Task: estimate the GGA-PBEsol result for CrNi₂Ga [P4/mmm].
Answer: formation energy from the elements -0.12 eV atom⁻¹

Task: estimate the MS0 result for MgSc₄Co₅ [P4/mmm] (remark: doubtful: it includes the strain energy of another functional's geometry).
Answer: formation energy from the elements -0.28 eV atom⁻¹

Task: estimate the vdW-DF-cx result for Mg3Pd4Pb2 [P-3m1] (remark: doubtful: it includes the strain energy of another functional's geometry).
Answer: formation energy from the elements -0.44 eV atom⁻¹

Q: What does rev-vdW-DF2 give for Pb₂CdBr₆ [P3̄1m]?
A: The formation energy from the elements is -1.11 eV atom⁻¹.

Task: estimate the r2SCAN+SOC result for Cu₃W₁₃ [Amm2].
Answer: formation energy from the elements 0.28 eV atom⁻¹

Task: estimate the RPA@r2SCAN result for alpha-Mg₂C₃.
Answer: formation energy from the elements 0.04 eV atom⁻¹
As measured, it has a formation enthalpy of 79.5 kJ/mol (298 K).

Task: estimate the SevenNet-l3i5 (machine-learned potential) result for NiAgCu₅ [R3m].
Answer: formation energy from the elements 0.10 eV atom⁻¹

Task: estimate the PET-OMAD-S (machine-learned potential) result for RbCuCaS₂ [Cmme].
Answer: formation energy from the elements -1.18 eV atom⁻¹

Task: estimate the MACE-MPA-0 (machine-learned potential) result for Cr₂GaN [R3̄m].
Answer: formation energy from the elements -0.34 eV atom⁻¹

Task: estimate the LDA result for PtB [I41/amd] (remark: doubtful: it includes the strain energy of another functional's geometry).
Answer: formation energy from the elements 0.13 eV atom⁻¹

Q: What does GGA-PBEsol give for CrHfF₆ [I4/mmm] (in the ferromagnetic phase)?
A: The formation energy from the elements is -3.19 eV atom⁻¹.

Task: estimate the SevenNet-l3i5 (machine-learned potential) result for Pt2HfGe2 [I4/mmm] (remark: doubtful: it relaxed to a cell whose proportions differ from the given one's by over 8%).
Answer: formation energy from the elements -0.45 eV atom⁻¹

Task: estimate the rVV10 result for LaTa₂Si₂C [P4/mmm].
Answer: formation energy from the elements -0.54 eV atom⁻¹

Q: What does GGA-PBEsol give for Na2UF8 [I4/mmm]?
A: The formation energy from the elements is -3.11 eV atom⁻¹.

Q: What does HSE give for La₂HfO₂ [I4/mmm]?
A: The formation energy from the elements is -1.77 eV atom⁻¹.

Q: What does PET-MAD-S 1.6 (machine-learned potential) give for BaLuTe₂Cl [P4/mmm]?
A: The formation energy from the elements is -2.02 eV atom⁻¹.

Task: estimate the MS0 result for Rb₂Hg₃Sn₂S₈ [P1̄] (remark: doubtful: it includes the strain energy of another functional's geometry).
Answer: formation energy from the elements -0.58 eV atom⁻¹

Q: What does r²SCAN give for Cd₃Hg₅S₄Se₄ [P3m1]?
A: The formation energy from the elements is -0.44 eV atom⁻¹.

Q: What does HSE give for IrMo₄Al₅ [P4/mmm]?
A: The formation energy from the elements is -0.24 eV atom⁻¹.

Q: What does PET-MAD-S 1.6 (machine-learned potential) give for Nb₃AlN [Cmcm]?
A: The formation energy from the elements is -0.79 eV atom⁻¹.

Task: estimate the PET-OMat-S (machine-learned potential) result for Ni₃Zn₂Sn [P3̄m1].
Answer: formation energy from the elements -0.20 eV atom⁻¹

Q: What does r²SCAN give for BaPb₂Nb₂O₈ [R3m]?
A: The formation energy from the elements is -2.50 eV atom⁻¹.

Q: What does MACE-MPA-0 (machine-learned potential) give for Al₄Ti₃O₁₂ [R3̄]?
A: The formation energy from the elements is -3.10 eV atom⁻¹.

Task: estimate the vdW-DF3-opt2 result for SrH2 [P63/mmc].
Answer: formation energy from the elements -0.61 eV atom⁻¹
Experiment gives SrH2 (Pnma) a formation enthalpy of -177 kJ/mol.